Computed values

Within DFT (r2SCAN), KZnAlN2 in P3m1 is found to have a density of 3.92 g/cm³, an energy above competing phases of 135 meV/atom and a cohesive energy of 3.70 eV/atom.